zincblende GaAs, As-on-Ga antisite neighboring O on the As site, charge 0, spin 1/2, about C3v symmetry, nucleus: Ga with 4 As at 2.45 to 2.49 Å, 6.82 Å from the atom with the most spin, mean of 6 alike
functional: DD-PBE0 on HSE06 geometries
remark: this charge is never the stable one; the cell is far too small for this state
spin-up minus spin-down electron count in the atom's Voronoi cell: 0.014 electrons

an O vacancy in amorphous In-Zn oxide (In:Zn = 1:2), 156-atom sample no. 1
functional: DD-PBE0 + transition-state theory with r2SCAN prefactors
remark: a learned potential made the glass; not checked against measurements
log₁₀ Dq (cm² s⁻¹), q = +2, at 100 °C: -19.1
log₁₀ Dq (cm² s⁻¹), q = +2, at 200 °C: -15.3

gaseous NbCl4(OtBu), name: (tert-butoxo)tetrachloroniobium
functional: binary-encounter-Bethe (BEB) theory on Hartree-Fock orbitals with an ωB97M-V threshold
remark: not checked against measurements
12 eV total electron ionisation (EI) cross-section: 0.205 Å²
15 eV total electron ionisation (EI) cross-section: 2.18 Å²
20 eV total electron ionisation (EI) cross-section: 8.24 Å²
30 eV total electron ionisation (EI) cross-section: 17.0 Å²
50 eV total electron ionisation (EI) cross-section: 24.6 Å²
70 eV total electron ionisation (EI) cross-section: 26.4 Å²

single Pd_Si substitution in the top atomic plane of the Si-terminated (011) surface of MnP-type RhSi, b < a < c setting
functional: rev-vdW-DF2
remark: this method missed its lab check on pure metals
substitutional energy of Pd at the Si site (μ_Pd and μ_Si from the pure solids): 1.84 eV
segregation energy relative to the equivalent site 4.2 Å below the surface (negative if this site is favored): -1.17 eV